compound	symmetry	case	method	result
CoNi3Au3In3	#156	-	vdW-DF-C09	density of states N(E) averaged over approximately EF ± 0.2 eV 0.738 states/eV per atom; DOS spin polarization near EF -17.30 %; maximum atom-resolved spin moment 0.599 μB
TaW2C2	#166	-	WC	density of states N(E) averaged over approximately EF ± 0.2 eV 0.379 states/eV per atom
La2MnAlO6	#148	-	PBEsol+SOC	density of states N(E) averaged over approximately EF ± 0.2 eV 0.305 states/eV per atom; maximum atom-resolved spin moment 3.534 μB; maximum absolute local orbital moment 0.014 μB
Nb3Ru	#223	-0.5% uniaxial strain along [111]	DFT (r2SCAN)	density of states N(E) averaged over approximately EF ± 0.2 eV 0.667 states/eV per atom; strain energy 0.213 meV per atom; stress along the uniaxial loading direction (positive for tension) -0.805 GPa
Hf3Te4	#166	-	rev-vdW-DF2	density of states N(E) averaged over approximately EF ± 0.2 eV 0.886 states/eV per atom
ZrIr2Co	#123	-1.2% biaxial strain in the (100) plane	DFT (r2SCAN)	density of states N(E) averaged over approximately EF ± 0.2 eV 0.790 states/eV per atom; average Fermi velocity 4.215 10⁵ m/s; strain energy 5.833 meV per atom; average in-plane stress (σxx + σyy)/2 (tensile > 0) -5.400 GPa
Cs2AuRhCl6	#225	-	AM05	density of states N(E) averaged over approximately EF ± 0.2 eV 0.915 states/eV per atom
HfPt2	I4/mmm	-	WC	density of states N(E) averaged over approximately EF ± 0.2 eV 0.572 states/eV per atom; average Fermi velocity 4.117 10⁵ m/s